Computed values

[PBEsol] Cu2CdSnS2Se2 (space group C2), -0.75% biaxial strain in the (001) plane: strain energy = 0.649 meV/atom, mean in-plane stress (negative in compression) = -0.629 GPa
[PET-OMAD-S (machine-learned potential)] HfTiSn2C4 (space group P3m1, no. 156), -3% biaxial strain in the (11-20) plane, other dimensions held: strain energy = 29.31 meV/atom, mean in-plane stress (negative in compression) = -10.85 GPa
[r²SCAN+D3(BJ)] Ga7AlS8 (space group P3m1, no. 156), -0.5% uniaxial strain along [11-20]: strain energy = 0.194 meV/atom, uniaxial tensile stress (negative in compression) = -0.580 GPa
[MACE-MPA-0 (machine-learned potential)] B11 TiAg (space group P4/nmm), +1.2% shear strain between [100] and [001]: strain energy = 0.430 meV/atom, shearing stress = 0.651 GPa
[PBEsol] CoSb2-type IrN2, +2.4% biaxial strain in the (010) plane: strain energy = 28.40 meV/atom, mean in-plane stress (negative in compression) = 19.83 GPa
[PBEsol] RuAl2 (space group Fddd), +1.5% uniaxial strain along [010], other dimensions held: strain energy = 2.985 meV/atom, uniaxial tensile stress (negative in compression) = 4.717 GPa
[EAM (force field)] Heusler TiCo2Al (space group Fm-3m, no. 225), +1% uniaxial strain along [110]: strain energy = -0.184 meV/atom, uniaxial tensile stress (negative in compression) = -0.222 GPa
[r2SCAN] Ga3Al2As3P2 (space group Cm, no. 8), +1.5% shear strain between [001] and [010]: strain energy = 0.968 meV/atom, shearing stress = 0.949 GPa
[MACE-MPA-0+D3(BJ) (machine-learned potential)] Na3LiSr2O4 (space group Cm, no. 8), -1% biaxial strain in the (100) plane: strain energy = 1.131 meV/atom, mean in-plane stress (negative in compression) = -1.267 GPa
[optPBE-vdW] Cs2SrPb2Se4 (space group C2/m, no. 12), -1.5% biaxial strain in the (001) plane, other dimensions held: strain energy = 2.785 meV/atom, mean in-plane stress (negative in compression) = -0.775 GPa
[PBEsol] BiSbGeO5 (space group Cm), +2.4% uniaxial strain along [001]: strain energy = 2.618 meV/atom, uniaxial tensile stress (negative in compression) = 2.405 GPa
[PBEsol] Mg2Cd3S3Se2 (space group R3m, no. 160), +3% biaxial strain in the (0001) plane: strain energy = 12.71 meV/atom, mean in-plane stress (negative in compression) = 2.645 GPa